Simulation summary

Q: What does r2SCAN+SOC give for the (100) surface of V9Ir [C2/m] (12.0 Å film)?
A: The surface formation energy is 3.42 J/m².

Q: What does HSE give for the (10-10) surface of In5AlAs6 [P31m] (6.4 Å film)?
A: The surface formation energy is 0.53 J/m².

Q: What does GGA-PBEsol give for the (0 0 1) face of YLaGe₃ [Cmcm, #63] (4.0-Å-thick slab)?
A: The surface formation energy is 1.05 J/m².

Task: estimate the r²SCAN result for the (0001) surface of CaMg3Cu3 [P63/m] (10.6 Å film).
Answer: surface formation energy 0.91 J/m²

Task: estimate the GGA-PBEsol result for the (1 0 0) face of HfBa₂Se₄ [I4/mmm, #139] (5.1-Å-thick slab).
Answer: surface formation energy 0.32 J/m²

Q: What does r²SCAN give for the (0 1 0) face of Mo₂Si₃Ge [Amm2, #38] (6.8-Å-thick slab)?
A: The surface formation energy is 2.14 J/m².

Q: What does SevenNet-l3i5+D3(BJ) (machine-learned potential) give for the (112̄0) face of BeNaSb [P6₃/mmc, #194] (4.1-Å-thick slab)?
A: The surface formation energy is 0.87 J/m².

Task: estimate the GGA-PBEsol result for the (110) surface of Ba2CdTeO6 [Fm-3m] (11.8 Å film).
Answer: surface formation energy 0.98 J/m²

Q: What does HSE give for the (1 0 0) face of Cu₂GeSeTe₂ [Imm2, #44] (8.5-Å-thick slab) (remark: doubtful: it includes the strain energy of another functional's geometry)?
A: The surface formation energy is 0.31 J/m².

Q: What does r²SCAN give for the (100) surface of Ta5Mo2 [I4/mmm] (8.1 Å film)?
A: The surface formation energy is 3.11 J/m².

Task: estimate the r2SCAN+D3(BJ) result for the (1 0 0) face of Al₂GaIn₃N₆ [C2, #5] (14.9-Å-thick slab).
Answer: surface formation energy 2.14 J/m²

In experiments on Ta (bcc, Im-3m), the mean surface energy is 2.9 J/m² (best value, extrapolated to 0 K).
Q: What does GGA-PBEsol give for the (001) surface of Ta [Im-3m] (14.8 Å film)?
A: The surface formation energy is 2.77 J/m².

Q: What does GGA-PBEsol give for the (101̄0) face of VHf₂N₃ [P3̄m1, #164] (5.4-Å-thick slab) (remark: doubtful)?
A: The surface formation energy is 2.53 J/m².

Q: What does GGA-PBEsol give for the (112̄0) face of Cu₃Ni [P6̄m2, #187] (7.5-Å-thick slab)?
A: The surface formation energy is 2.15 J/m².

Q: What does r2SCAN+SOC give for the (1 1 0) face of Ag₈Y [I4/mmm, #139] (12.4-Å-thick slab) (remark: doubtful: it includes the strain energy of another functional's geometry)?
A: The surface formation energy is 0.94 J/m².

Task: estimate the SOGGA result for the (101̄0) face of Ag₃CaSr₂ [P3̄m1, #164] (4.6-Å-thick slab) (remark: doubtful: it includes the strain energy of another functional's geometry).
Answer: surface formation energy 0.65 J/m²